First-principles data

rev-vdW-DF2 gives SiH2I2(ads) → SiH2I(ads) + I(ads) on Si-terminated Mo3Si(110), CO-precovered at 3.0 nm⁻² (simulation cell of 1.35 nm² in the surface plane) a r(I···Si) of the scissile bond in the transition structure of 2.93 angstrom, a magnitude of the imaginary frequency at the transition state in the rigid-slab approximation of 47 cm-1, a total net Bader charge of the adsorbed species in the TS geometry of -0.49 e and a ΔE_ZPE‡ for the forward reaction of -0.02 eV. rev-vdW-DF2 predicts that the reaction cyclo[CH(SiI)CHCHCHCH]* → cyclo[CH(Si)CHCHCHCH]* + I* on Si-terminated C49-TiSi2(021) (axes a < c < b) (remark: the barrier may be too low, as DFT didn't follow the whole path) has a r(I···Si) of the scissile bond in the transition structure of 3.08 angstrom, a magnitude of the imaginary frequency at the transition state in the rigid-slab approximation of 27 cm-1, a total net Bader charge of the adsorbed species in the TS geometry of -1.38 e and a ΔE_ZPE‡ for the forward reaction of -0.02 eV.